Simulation summary

Formula, Case, Functional, Remark, "Ir 4f7/2 core-level binding energy (CLBE, Fermi-level reference, aligned to one measured peak) [eV]", Ir 4f7/2 BE shift from the substrate signal [eV], "Ir 4f7/2 CLS in the initial-state approximation, relative to the substrate peak [eV]", Ir 4f7/2 final-state shift vs. the substrate line [eV]
bare Ir(111) surface, "surface Ir atom (bonded to 9 Ir, and to Ti of the adsorbate; 0.1 Å above the adsorbate-free surface's top heavy atom) beside intact adsorbed TiCl4, coverage 0.98 per nm²", r2SCAN ΔSCF on r2SCAN+rVV10 geometries, "its lab check passed, but had no case like this", 60.48, -0.33, -0.54, 0.21